Calculated properties

We ran r2SCAN meta-GGA on eta-Ni₂Nb₃Si and found that its N(E_F) is 0.71 per eV per atom. We ran r2SCAN meta-GGA on Zn₄Pd₃MgLa₂ in P4̄m2 and found that its N(E_F) is 0.49 per eV per atom. We ran r2SCAN meta-GGA on IrNbTaZr in F4̄3m and found that its N(E_F) is 0.78 per eV per atom. We ran r2SCAN meta-GGA on Ni₂₁Er₂B₆ in Fm3̄m and found that its N(E_F) is 0.51 per eV per atom. When Ru₇Yb₄Sb₆ in Im3̄m is calculated with r2SCAN meta-GGA, the N(E_F) is 0.88 per eV per atom. We ran r2SCAN+rVV10 on Sn₂GaMnS₅ in Cmc2₁ and found that its N(E_F) is 0.058 per eV per atom. When NbAl in P21/m is calculated with r2SCAN meta-GGA, the N(E_F) is 0.50 per eV per atom. We ran r2SCAN meta-GGA on Cu₃Ca₂Ge in P6₃/mmc and found that its N(E_F) is 0.44 per eV per atom. We ran r2SCAN meta-GGA on GaCr₂V₃ in P4/mmm and found that its N(E_F) is 0.68 per eV per atom. We ran r2SCAN meta-GGA on AuAgPd₂ in Imma and found that its N(E_F) is 0.48 per eV per atom. When Au₂Pd₅Y in Pbam is calculated with r2SCAN meta-GGA, the N(E_F) is 0.28 per eV per atom. We ran r2SCAN meta-GGA on MgCa₄B₃N₆ in Im3̄m and found that its N(E_F) is 0.57 per eV per atom. We ran r2SCAN+rVV10 on Hg₄Te₂SeS in I4̄2m and found that its N(E_F) is 0.007 per eV per atom. We ran r2SCAN meta-GGA on Sc3MgIn4 in I4/mmm and found that its N(E_F) is 0.47 per eV per atom. When Pd5Te2 in C2/c is calculated with r2SCAN meta-GGA, the N(E_F) is 0.37 per eV per atom. We ran r2SCAN meta-GGA on Ni₂MgLa in P6₃/mmc and found that its N(E_F) is 0.55 per eV per atom.